{"compound": "clean Ru(0001) surface", "system": "surface Ru atom (bonded to 9 Ru, and to N of the adsorbate; 0.1 Å above the adsorbate-free surface's top heavy atom) beside the adsorbed product of the step NH3 → NH2* + H* (NH3 dissociates at a bond to H), coverage 0.99 per nm²", "method": "RPBE ΔSCF on r2SCAN+rVV10 geometries", "remark": "the product may have lower forms", "binding energy of the Ru 3d5/2 photoemission line (zero at the Fermi level, calibrated using one measured line) [eV]": 279.87, "Ru 3d5/2 relative binding energy (substrate line set to zero) [eV]": -0.13}